Computed values

## Be<sub>2</sub>YNbSi<sub>2</sub>(11-20) surface in P-3m1, 5.6 Å thick layer
r2SCAN results
surface energy σ: 1.8 J m-2

## NbReSi in P-62m, (10-10) surface, 11.9 Å film
r2SCAN results
remark: doubtful: it includes the strain energy of another functional's geometry
surface energy σ: 2.7 J m-2

## rutile VO<sub>2</sub>(001) surface, 4.1 Å thick layer
PET-OMat-S (machine-learned potential) results
surface energy σ: 1.7 J m-2

## Al<sub>2</sub>NP(11-20) surface in R3m, 7.0 Å thick layer
PBE results
surface energy σ: 0.5 J m-2

## Ca<sub>2</sub>PbO<sub>4</sub>(010) surface in Pbam, 14.6 Å thick layer
SevenNet-0 (machine-learned potential) results
surface energy σ: 1.0 J m-2

## InGaAlAs<sub>3</sub>(11-20) surface in P3m1, 8.2 Å thick layer
PBE results
remark: doubtful: it includes the strain energy of another functional's geometry
surface energy σ: 0.5 J m-2

## face-centered cubic Rh(001) surface, 11.5 Å thick layer
PET-MAD-S 1.6 (machine-learned potential) results
surface energy σ: 2.6 J m-2

## Ni3Ga2Sb2 in C2/m, (001) surface, 10.3 Å film
LDA results
remark: doubtful: it includes the strain energy of another functional's geometry
surface energy σ: 0.8 J m-2

## TiNbO<sub>4</sub>(100) surface in Cmmm, 6.6 Å thick layer
SevenNet-0 (machine-learned potential) results
surface energy σ: 0.7 J m-2

## Ba<sub>3</sub>Sr(110) surface in Fm-3m, 3.4 Å thick layer
PBEsol results
surface energy σ: 0.4 J m-2

## CoWP(100) surface in Pnma, 8.7 Å thick layer
PET-OMAD-S (machine-learned potential) results
surface energy σ: 3.0 J m-2

## SnPbSeTe(100) surface in P4/nmm, 6.6 Å thick layer
MACE-MPA-0 (machine-learned potential) results
surface energy σ: 0.3 J m-2

## rock salt BaSe(001) surface, 13.3 Å thick layer
SevenNet-0 (machine-learned potential) results
surface energy σ: 0.2 J m-2

## MoSi2-type Hf<sub>2</sub>Cu(001) surface in I4/mmm, 5.5 Å thick layer
PET-OMAD-S (machine-learned potential) results
surface energy σ: 2.4 J m-2

## MgIn2 in C2/m, (010) surface, 10.8 Å film
LDA results
remark: doubtful: it includes the strain energy of another functional's geometry
surface energy σ: 0.7 J m-2

## trigonal YOF(0001) surface, 6.3 Å thick layer
PBEsol results
surface energy σ: 1.1 J m-2

## Y2O3 in R-3c, (0001) surface, 14.9 Å film
PBEsol results
surface energy σ: 1.5 J m-2
measured: Y2O3 (cubic, Ia-3): mean surface energy 1.66 J/m² (surface enthalpy)

## orthorhombic NiSi(001) surface in Pnma, 11.0 Å thick layer
r2SCAN results
remark: doubtful: it includes the strain energy of another functional's geometry
surface energy σ: 2.0 J m-2

## tetragonal MoSi<sub>2</sub>(001) surface, 7.9 Å thick layer
PET-OMat-S (machine-learned potential) results
surface energy σ: 2.1 J m-2

## L12 PtNi3 in Pm-3m, (111) surface, 6.3 Å film
MACE-MPA-0 (machine-learned potential) results
surface energy σ: 1.8 J m-2

## Ti<sub>5</sub>C<sub>2</sub>N<sub>3</sub>(010) surface in Immm, 8.5 Å thick layer
PBE results
surface energy σ: 1.3 J m-2

## TiNbS<sub>4</sub>(010) surface in Cmmm, 8.4 Å thick layer
SevenNet-l3i5 (machine-learned potential) results
surface energy σ: 0.1 J m-2

## In<sub>3</sub>AlGaN<sub>2</sub>Sb<sub>3</sub>(010) surface in Cm, 8.0 Å thick layer
r2SCAN results
remark: doubtful: it includes the strain energy of another functional's geometry
surface energy σ: 0.2 J m-2

## chalcopyrite CdGeAs2 in I-42d, (110) surface, 12.6 Å film
PBEsol results
surface energy σ: 0.6 J m-2